When bis(ethylcyclopentadienyl)ruthenium adsorbed on a full inhibitor layer of acetylacetone (enol) (bound by Hacac + OH* → C5H7O2* + H2O; 3.6 per nm²), less one molecule per cell, on amorphous Al2O3 with 7.2×10¹⁴ OH/cm² (slab cell with a surface area of 1.11 nm²) is calculated with r²SCAN+rVV10 (remark: not checked against measurements; one patch of a glass that a learned potential made; the slab has a lower form), the molecular adsorption energy (negative if bound) is -0.76 eV.

We ran optB88-vdW//r²SCAN+rVV10 on dicarbonyl(methylcyclopentadienyl)(nitrosyl)molybdenum adsorbed on a full inhibitor layer of acetylacetone (enol) (bound by Hacac → C5H7O2* + ½ H2; 3.4 per nm²) on clean TiN(100) (slab cell with a surface area of 1.78 nm²) (remark: not checked against measurements; its electronic state is in doubt) and found that its molecular adsorption energy (negative if bound) is -0.67 eV.

We ran ωB97M-V//r²SCAN+rVV10 on H2 adsorbed on a full inhibitor layer of butyl(dimethylamino)dimethylsilane (bound by SiMe2(nBu)(NMe2) + H* → SiC6H15* + C2H7N; 0.7 per nm²) on SiOCH model surface of methylated a-SiO2 (2.8 Si-CH3/nm², 1.4 OH/nm²) (slab cell with a surface area of 1.45 nm²) (remark: r2SCAN+rVV10 missed its lab check on layers' densities and losses; one patch of a glass that a learned potential made; the slab may have a lower form) and found that its molecular adsorption energy (negative if bound) is -0.04 eV.

We ran ωB97M-V//r²SCAN+rVV10 on CF3COOH adsorbed on amorphous Si3N4 surface with 4.3 NH2 nm⁻² and 4.3 NH nm⁻² (slab cell with a surface area of 1.16 nm²) (remark: not checked against measurements; one patch of a glass that a learned potential made; the slab has a lower form) and found that its molecular adsorption energy (negative if bound) is -0.92 eV.

When tetrakis(dimethylamido)hafnium adsorbed on a full inhibitor layer of trichloro(propyl)silane (bound by Si(nPr)Cl3 → SiC3H7Cl2* + Cl*; 2.0 per nm²) on bare Cu(111) (1.48 nm² cell) is calculated with optB88-vdW//r²SCAN+rVV10 (remark: not checked against measurements), the molecular adsorption energy (negative if bound) is -0.93 eV.

When SnCl4 adsorbed on amorphous HfO2 with 6.7 OH per nm² (1.19 nm² cell) is calculated with ωB97M-V//r²SCAN+rVV10 (remark: not checked against measurements; one patch of a glass that a learned potential made), the molecular adsorption energy (negative if bound) is -2.18 eV.

When (cyclopentadienyl)tris(dimethylamido)hafnium adsorbed on a full inhibitor layer of methanesulfonic acid (bound by MeSO3H → CH3SO3* + ½ H2; 6.1 per nm²) on bare tungsten(110) (slab cell with a surface area of 1.48 nm²) is calculated with r²SCAN+rVV10 (remark: not checked against measurements), the molecular adsorption energy (negative if bound) is -0.84 eV.

When tetraisopropoxohafnium adsorbed on a full inhibitor layer of (dimethylamino)trimethylsilane (bound by SiMe3(NMe2) → SiC5H14N* + ½ H2; 1.9 per nm²), less one molecule per cell, on bare ruthenium(0001) (slab cell with a surface area of 1.57 nm²) is calculated with r²SCAN+rVV10 (remark: not checked against measurements), the molecular adsorption energy (negative if bound) is -2.28 eV.

We ran rev-vdW-DF2//r²SCAN+rVV10 on MoO2Cl2 adsorbed on a full inhibitor layer of hexafluoroacetylacetone (enol) (bound by Hhfac → C5HO2F6* + ½ H2; 2.6 per nm²) on bare Mo(110) (1.54 nm² cell) (remark: not checked against measurements; it binds more strongly between the inhibitors) and found that its molecular adsorption energy (negative if bound) is -0.29 eV.